DFT results

formula; space group; case; method; remark; result
cubic Y2O3; Ia-3; S migration by the interstitial mechanism, path: the lowest for long-range travel, charge +2; DFT (r2SCAN); not checked against measurements; "migration barrier at a hydrostatic volumetric strain of -1.5% 1.250 eV; migration barrier at a hydrostatic volumetric strain of +1.5% 1.284 eV; migration energy at -2% biaxial strain in the (001) plane for the most favorable orientation 1.134 eV; migration energy at +2% biaxial strain in the (001) plane for the most favorable orientation 1.301 eV; E_m under [110] uniaxial stress at -1% strain (most favourable orientation) 1.267 eV; E_m under [110] uniaxial stress at +1% strain (most favourable orientation) 1.207 eV"
B–O bond scission by F⁻(aq) in the BF₂–OSi(OH)₃ cluster model of borosilicate glass; -; with 3 extra explicit water molecules and 1 M etchant, via an associative route; PBE0-D3(BJ)/SMD//B3LYP-D4; "this method missed its lab check; no saddle was found, so a constrained structure stands in for it"; relative Gibbs energy of TS1 (B-O bond forming and H transfer, 25 °C, separated reactants taken as zero) 5.5 kJ mol⁻¹
amorphous Ga-Zn oxide (Ga:Zn = 2:1); -; Ga atom (bonded to 4 O at 1.81 to 1.86 Å) (the higher in coupling of 2 such), defect-free, quenched sample 5; DFT (r2SCAN); "such values missed their lab check; a learned potential made the glass"; "nuclear quadrupole coupling constant C_Q of ⁷¹Ga 10.8 MHz; asymmetry parameter of the nuclear quadrupole interaction 0.72"
Ir(111)-(2×2)-O (θ = 1/4, fcc sites); -; P atom (bonded to 3 Cl, and to Ir of the surface) of intact adsorbed PCl3, adsorbate coverage of 0.98 per nm²; r2SCAN ΔSCF on r2SCAN+rVV10 geometries; "not checked against measurements; at best metastable, as a reacted form is lower"; "XPS chemical shift of P 2p3/2 vs. P bonded to 3 Cl in PCl₃(g) (adsorbate-free surface work function added) -1.77 eV; initial-state P 2p3/2 binding energy shift (vs. P bound to 3 Cl in gaseous PCl₃, work function of the adsorbate-free surface added) 1.34 eV; final-state (FS) term of the P 2p3/2 CLS (ref. P bound to 3 Cl in PCl₃ gas, adsorbate-free surface WF added) -3.11 eV"